First-principles data

TiPtSiGe (Pmn21) (+1% uniaxial strain along [100]) was studied in PET-OMat-S (machine-learned potential), where its energy relative to the unstrained cell equals 0.313 meV/atom and its uniaxial stress, positive in tension equals 0.626 GPa.
Within MACE-MPA-0 (machine-learned potential), monoclinic AlNbO$_4$ (under +3.6% shear between [001] and [010]) is found to have an energy relative to the unstrained cell of 3.523 meV/atom and a shear stress of 2.547 GPa.
Within GFN1-xTB (tight binding), trigonal W$_2$Mo$_2$SSe$_7$ (P3m1, No. 156) (under biaxial strain of -0.8% in the (0001) plane) is found to have an energy relative to the unstrained cell of 1.398 meV/atom and a mean in-plane stress, positive in tension of -1.480 GPa.
Within rigid-ion Morse (force field), tetragonal BaSrZr$_2$O$_6$ (P4/mmm, No. 123) (under biaxial strain of -0.75% in the (001) plane) is found to have an energy relative to the unstrained cell of 2.302 meV/atom and a mean in-plane stress, positive in tension of -3.436 GPa.
monoclinic YNbO$_4$ (P2$_1$, No. 4) (under biaxial strain of -0.8% in the (100) plane) was studied in MACE-MPA-0 (machine-learned potential), where its energy relative to the unstrained cell equals 1.433 meV/atom and its mean in-plane stress, positive in tension equals -2.299 GPa.
MnFeCoNi (P2/m) (-2.25% biaxial strain in the (001) plane) was studied in DFT (PBE) (remark: doubtful), where its energy relative to the unstrained cell equals 9.598 meV/atom.
trigonal TiO$_2$ (P3$_2$21, No. 154) (biaxially strained by +1.5% in the (0001) plane, cell otherwise fixed) was studied in rigid-ion Morse (force field), where its energy relative to the unstrained cell equals 4.904 meV/atom and its mean in-plane stress, positive in tension equals 2.672 GPa.
Within PBE+D3(BJ), zinc-blende GeC (F-43m, No. 216) (ε_[111] = +3.6%, uniaxial) is found to have an energy relative to the unstrained cell of 19.19 meV/atom and a uniaxial stress, positive in tension of 14.08 GPa.
Within HSE06 hybrid DFT, cubic SrTiO$_3$ (Pm-3m, No. 221) (ε_[111] = +0.5%, uniaxial) (remark: doubtful: it includes the strain energy of another functional's geometry) is found to have an energy relative to the unstrained cell of -0.936 meV/atom.
Within r2SCAN meta-GGA, monoclinic YScIn$_2$N$_4$ (Pm, No. 6) (biaxially strained by +3% in the (001) plane, cell otherwise fixed) (remark: doubtful) is found to have an energy relative to the unstrained cell of 30.28 meV/atom.
tetragonal CdZnS$_2$ (P-4m2, No. 115) (under biaxial strain of +0.5% in the (110) plane) was studied in DFT (PBE), where its energy relative to the unstrained cell equals 0.146 meV/atom and its mean in-plane stress, positive in tension equals 0.324 GPa.
Within GFN1-xTB (tight binding), monoclinic GaAl$_4$P$_5$ (Cm, No. 8) (biaxially strained by +2% in the (001) plane, cell otherwise fixed) is found to have an energy relative to the unstrained cell of 8.206 meV/atom and a mean in-plane stress, positive in tension of 2.941 GPa.
Within PBE+D3, trigonal InGaSb$_2$ (P3m1, No. 156) (biaxially strained by +2% in the (0001) plane, cell otherwise fixed) is found to have an energy relative to the unstrained cell of 8.131 meV/atom and a mean in-plane stress, positive in tension of 1.946 GPa.
CoMnV2O7 (C2) (+1.5% uniaxial strain along [010]) was studied in MACE-MPA-0 (machine-learned potential), where its energy relative to the unstrained cell equals 0.664 meV/atom and its uniaxial stress, positive in tension equals 1.118 GPa.
Within DFT (PBE), rhombohedral LaYScAlO$_6$ (R3, No. 146) (under biaxial strain of +1.6% in the (10-10) plane) is found to have an energy relative to the unstrained cell of 4.834 meV/atom and a mean in-plane stress, positive in tension of 4.151 GPa.
rhombohedral Mg$_2$SnGeO$_6$ (R3, No. 146) (under biaxial strain of +1% in the (11-20) plane) was studied in MACE-MPA-0 (machine-learned potential), where its energy relative to the unstrained cell equals 2.118 meV/atom and its mean in-plane stress, positive in tension equals 3.116 GPa.
Ga3SbS4 (I4/mmm) (-3% biaxial strain in the (001) plane) was studied in DFT (PBE), where its energy relative to the unstrained cell equals 16.63 meV/atom and its mean in-plane stress, positive in tension equals -4.623 GPa.
δ-MoN (P6$_3$mc, No. 186) (ε_[0001] = -1%, uniaxial) was studied in r2SCAN meta-GGA, where its energy relative to the unstrained cell equals 2.086 meV/atom and its uniaxial stress, positive in tension equals -6.114 GPa.
chalcopyrite InGaP2 (I-42d) (+1.5% biaxial strain in the (001) plane) was studied in GFN1-xTB (tight binding), where its energy relative to the unstrained cell equals 3.183 meV/atom and its mean in-plane stress, positive in tension equals 1.393 GPa.
MoAl3 (I4/mmm) (-0.8% uniaxial strain along [110]) was studied in SevenNet-l3i5 (machine-learned potential), where its energy relative to the unstrained cell equals 0.352 meV/atom and its uniaxial stress, positive in tension equals -0.942 GPa.
Within DFT (PBEsol), tetragonal KLaTi$_2$O$_6$ (P4/mmm, No. 123) (under biaxial strain of -2.4% in the (001) plane) is found to have an energy relative to the unstrained cell of 15.88 meV/atom and a mean in-plane stress, positive in tension of -9.000 GPa.
Within rev-vdW-DF2, trigonal GeBi$_4$Te$_7$ (P-3m1, No. 164) (under biaxial strain of +3% in the (0001) plane) is found to have an energy relative to the unstrained cell of 11.30 meV/atom and a mean in-plane stress, positive in tension of 1.757 GPa.
Within SevenNet-0+D3(BJ) (machine-learned potential), trigonal Zn$_2$NCl (P3m1, No. 156) (biaxially strained by +3% in the (0001) plane, cell otherwise fixed) is found to have an energy relative to the unstrained cell of 18.50 meV/atom and a mean in-plane stress, positive in tension of 5.422 GPa.
rhombohedral Cu$_2$O (R-3m, No. 166) (ε_[1-100] = +1.2%, uniaxial) was studied in DFT (PBEsol), where its energy relative to the unstrained cell equals -0.034 meV/atom and its uniaxial stress, positive in tension equals -0.048 GPa.